First-principles data

According to r²SCAN+rVV10, a surface O atom (bonded to 4 Mg, and to Al of the adsorbate; 0.3 Å above the adsorbate-free surface's top heavy atom) beside intact adsorbed AlMe2Cl on bare MgO(100) (coverage 0.71 per nm²) has a d_min(O–Mg) of 2.19 angstrom, a length of the longest oxygen–magnesium bond of 2.24 angstrom and a d(O–Al_ads) of 1.83 angstrom.